Calculated properties

* Ir thermal ALD on Ir(100) with Ir(CH2CHCH2)(CO)3 as the precursor and H2O as the co-reactant, doses: 10 Pa for 2 s then 100 Pa for 10 s, with 5 s purges: a mean-field microkinetic model on optB88-vdW//rev-vdW-DF2 (worse than guessing on published processes) (remark: this model missed its lab check; the precursor already loosens a ligand as it lands; the model has no sink for the precursor's carbon, so any that stays limits growth; no sign that the precursor is stable; near this end, growth that counts as self-limited may still rise with the dose) ALD window upper limit (scan range 50–400 °C) 225 °C